Formula; Space group; System; measured; Theory; Remark; Result
RhNi3Ge4; Pm; neutral rhodium monovacancy, 32-atom cell; -; r²SCAN; -; "mean radial shift ⟨Δr⟩ of the defect's first neighbours (negative if inward) -0.060 Å; displacement d_max of the most displaced host atom 0.235 Å"
As2Te2S; C2/m; -; -; r2SCAN+D3(BJ); doubtful: the gap is so narrow that the bands may be inverted; electron band mass 0.21 mₑ
Sr2LaNbN4; Pmn2_1; neutral niobium monovacancy, 32-atom cell; -; mBEEF; -; total spin magnetic moment of the cell 5 Bohr magnetons
BaCu2Se2; Pnma; (001) surface, 10.6 Å film; -; PBEsol; -; "⟨dNN⟩ 2.522 Å; vertical distance between the film's topmost and bottommost nuclei 8.823 Å; minimum interatomic distance 2.329 Å"
MnNi5; Cmmm; (100) slab, 3.5 Å film; -; r²SCAN; -; "⟨dNN⟩ 2.378 Å; vertical distance between the film's topmost and bottommost nuclei 2.803 Å; minimum interatomic distance 2.332 Å"
Ti2Pt3Cu3; R32; -; -; r2SCAN+SOC; -; electronic density of states near the Fermi level (within about 0.4 eV) 0.387 states/eV per atom
SrCa2Zn2; -; (100)-oriented film, about 9 Å thick (on the ordered crystal's own axes), with Mg for the outermost Ca; -; PBEsol; -; vacuum work function 3.08 eV
InGaSb2; Pmc21; (110) surface, 3.9 Å film; -; r²SCAN; -; ionization potential (IP) 5.10 eV
NbW2MoTe8; Pmm2; antimony on the tellurium site (next to 1 Nb and 2 W), 1 in 16; -; rev-vdW-DF2; -; substitution energy 0.97 eV
TaMo2C; P6_3/mmc; (11-20) slab, 6.0 Å film; -; HSE03; doubtful: the cells may differ in a second way, such as a distortion that only some of them made, so their differences needn't come from the stated change; electronic density of states near the Fermi level (within about 0.2 eV) 0.544 states/eV per atom
Cd3Se2Te; Cc; (010) surface, 7.6 Å film; -; mTASK; -; ionization potential (IP) 5.70 eV
In2ZrI6; R-3; sheet, 4 layers; -; mBEEF; -; electron affinity (EA) 4.36 eV
ZnSnSb2; I-42d; -; -; GAM; -; average volume per atom 34.6 Å³/atom
Zr3In; P6_3/mmc; -; -; r²SCAN; -; "lattice constant a 6.310 Å; unit-cell parameter c 10.36 Å"
Au9In3BiSb2; R3; -; -; WC; doubtful: it includes the strain energy of another functional's geometry; energy of mixing ΔE_mix (reference states: Au3InBi and Au3InSb, both in space group P3m1) 0.703 meV per atom
Hf2ZrN2; R3m; (11-20) slab, 9.6 Å film; -; PBEsol; -; specific surface energy 2.48 J/m2
Zn2CuAg; Imma; -; -; PBEsol; -; bulk modulus 121 GPa
Ta2CoAl3; R-3m; neutral cobalt monovacancy, 24-atom cell; -; r²SCAN; -; "mean radial shift ⟨Δr⟩ of the defect's first neighbours (negative if inward) -0.059 Å; displacement d_max of the most displaced host atom 0.085 Å"
Pd3AuP8; R-3; -; -; r2SCAN+D3(BJ)+SOC; -; electronic density of states near the Fermi level (within about 0.4 eV) 0.352 states/eV per atom
FePd2Cu; P4/mmm; -; -; HSE06; doubtful: it includes the strain energy of another functional's geometry; enthalpy of formation -0.31 eV per atom
TiCoNi4Al4; Cm; (010) surface, 6.1 Å film; -; r²SCAN; -; vacuum work function 4.74 eV
HfTiO4; Pnc2; neutral native titanium interstitial, 24-atom cell; -; vdW-DF; doubtful: the moment doesn't fit the electron count, so bands are partly filled on this k-mesh; "total spin magnetic moment of the cell 0.608 Bohr magnetons; largest local spin magnetic moment μ_spin 0.423 Bohr magnetons"
Ba7GaBi2O2; I4/mmm; -; -; SevenNet-0 (machine-learned potential); -; frequency of the lowest Γ-point optical mode (negative values denote imaginary frequencies) 22.37 cm-1
Cs2GeBrCl4I; I4mm; -; -; r²SCAN; -; average volume per atom 33.7 Å³/atom
BaZn2Bi2; I4/mmm; neutral bismuth monovacancy, 25-atom cell, from the pure elements; -; AM05; doubtful: it includes the strain energy of another functional's geometry; energy of formation 1.50 eV
La5Si2Te; Fmmm; neutral La vacancy (3-fold site), 32-atom cell; -; HSE06; -; electronic density of states near the Fermi level (within about 0.4 eV) 0.824 states/eV per atom
Cd2SeTe; P4/nmm; (100) slab, 6.3 Å film; -; PBEsol; -; vacuum work function 4.88 eV
Sr2MgPd3Ge4; C222; Ba substituting for Sr, 1 in 6; -; PBEsol; -; substitution energy 0.15 eV
Bi3Se3O; P6_3/m; hydrogen on the oxygen site, 1 in 4; -; PBEsol; doubtful; electronic density of states near the Fermi level (within about 0.4 eV) 0.387 states/eV per atom
YSc2Pd3; P4/mmm; -; -; r²SCAN; -; enthalpy of formation -0.92 eV per atom
FeSi2; Cmce; -; band gap 0.85 eV (β, direct); evGW0@PBEsol; -; "computed largest gap near EF 0.984 eV; computed energy gap between occupied and unoccupied states 0.984 eV"
RhPoBr; C2/m; sheet, 2 layers; -; rVV10; -; electron affinity (EA) 4.36 eV